First-principles data

With PBE+D3, we obtain for the (1 1 0) facet of zinc-blende GaP (t_film = 9.6 Å) a calculated minimum direct band gap of 1.683 eV. In the lab, bulk GaP (F-43m) shows a smallest direct gap of 2.77 eV (E0 transition). Calculations on the neutral point defect v_Ti (site 1 of 2) in BaO6SrTi2 [Cm] (calculated in a cell of 30 atoms) with GGA-PBEsol yield a calculated width of the largest electronic gap close to E_F of 1.710 eV and a calculated gap between the highest occupied and lowest unoccupied levels of 0.000 eV. In experiments on Ba0.5Sr0.5TiO3 (alloy, Pm-3m), the optical gap is 3.2 eV (film, spin-coated at 8000 rpm on Si, annealed at 850 C, Tauc plot from reflectance). Calculations on a neutral Cu interstitial in CaCN2 [R-3m] (52-atom cell, from the pure elements) with r²SCAN+rVV10 (remark: doubtful: it includes the strain energy of another functional's geometry) yield an E_f of 3.83 eV. With r2SCAN meta-GGA, we obtain for the (100) surface of RuCo2 [C2/m] (9.0 Å film) a calculated band-gap energy of 0.00 eV. With GGA-PBE, we obtain for the (0 0 1) facet of B1 IK (t_film = 7.0 Å) an electron affinity χ of 1.82 eV. In experiments on IK (Fm-3m), the electron affinity is 1.1 eV. Calculations on the neutral point defect v_O in alpha-quartz O2Si (calculated in a cell of 27 atoms) with GGA-PBE yield a calculated width of the largest electronic gap close to E_F of 5.458 eV and a calculated gap between the highest occupied and lowest unoccupied levels of 5.458 eV. In experiments on undoped O2Si (quartz, P3121), the band gap is 9.0 eV (approximate). With GGA-PBE, we obtain for the (001) surface of delta′-Ti2N [I41/amd] (8.8 Å film) an average DOS within approximately ±0.2 eV of the Fermi level of 0.549 states/eV per atom. Calculations on PrSbTe [P4/nmm] with WC yield a net magnetization of 0.63 μB/atom. With GGA-PBEsol, we obtain for a (001)-oriented film of HfPdSi (around 11 angstroms thick, outermost silicon swapped out for tantalum) a workfunction of 3.87 eV. With DFT-LDA, we obtain for the (11-20) surface of CuPt-ordered Ga2PAs [R3m] (8.0 Å film) an ionization potential of 5.30 eV. Calculations on the (0001) facet of hcp Co [P63/mmc] (t_film = 18.1 Å) with WC yield a net magnetization of 1.61 μB/atom. Calculations on the (1 0 0) facet of Al2InP3 [I-4m2] (t_film = 5.9 Å) with GGA-PBEsol yield an electron affinity χ of 5.08 eV. With GGA-PBE, we obtain for the point defect Sn_As in AgAsEu [P63/mmc] (x_Sn = 25%) an a-axis length of 4.601 Å, a unit-cell edge length c of 8.084 Å, a mean distance between the dopant and its 3 nearest neighbours of 2.657 Å and a volumetric strain based on volume per atom of 3.820 %. Calculations on the (11-20) facet of ScSe2Tl [R-3m] (t_film = 7.8 Å) with LAK yield an ionization potential of 5.02 eV. With vdW-DF, we obtain for the (11-20) facet of AgAu [R-3m] (t_film = 7.2 Å) an average DOS within approximately ±0.2 eV of the Fermi level of 0.309 states/eV per atom. Calculations on the (11-20) facet of ordered In0.5Ga0.5As [P3m1] (t_film = 6.2 Å) with GGA-PBEsol yield an ionization potential of 5.27 eV. Calculations on the neutral point defect N_i in Al5As3GaN3 [P3m1] (calculated in a cell of 48 atoms) with PBE+rVV10L yield an average DOS within approximately ±0.4 eV of the Fermi level of 0.145 states/eV per atom. Calculations on the (11-20) surface of AuGaAl [R-3m] (4.3 Å film) with GGA-PBEsol yield a workfunction of 4.48 eV. Calculations on the (1 1 0) facet of cubic AlAs (t_film = 12.2 Å) with r2SCAN meta-GGA yield an electron affinity χ of 4.25 eV. When AlAs (F-43m) is measured, the electron affinity is 3.5 eV (approximate value). Calculations on the neutral point defect B_Si in BSi2Ti6 [P-62m] (calculated in a cell of 27 atoms) with LAK yield an average DOS within approximately ±0.4 eV of the Fermi level of 0.653 states/eV per atom. Calculations on Hg2Zn2S3Se [P3m1] with Stillinger-Weber (force field) yield a C44 of 27.07 GPa, an isotropic Poisson ratio (VRH) of 0.329, a polycrystalline P-wave velocity of 4.258 km/s, a transverse wave speed c_T in a polycrystalline solid of 2.151 km/s and a Debye temperature from elastic constants of 251.5 K. Calculations on W4Mo [R-3m] with PET-OMat-S (machine-learned potential) yield a cell volume per atom of 16.1 Å³ per atom. Calculations on LaO3Y [Cm] with HSE06@PBE yield a calculated width of the largest electronic gap close to E_F of 5.816 eV and a calculated gap between the highest occupied and lowest unoccupied levels of 5.816 eV. With r²SCAN+rVV10, we obtain for the neutral point defect v_Se (site 2 of 2) in Ge4SSe2Te [Pm] (32 atoms per supercell, pure elements as reference) an E_f of 2.57 eV.